At the r2SCAN+rVV10 level, the reaction RuCp2 → C10H9Ru* + H* (by C-H scission; RuCp2 = bis(cyclopentadienyl)ruthenium) at a full inhibitor layer of ethanol (bound by EtOH → C2H5O* + ½ H2; 5.7 per nm²) on Ru (0001), bare (1.57 nm² cell) (remark: not checked against measurements; the inhibitors move aside, over an unknown barrier) shows a ΔE_rxn (separated reactants → adsorbed products) of -0.10 eV.

At the r2SCAN+rVV10//rev-vdW-DF2 level, the SiFCH3* → CH3* + SiF* reaction on silicon-terminated PtSi(011) (axes b < a < c) (remark: not checked against measurements) shows a reaction energy E_rxn, non-interacting separate adsorbates of -0.51 eV.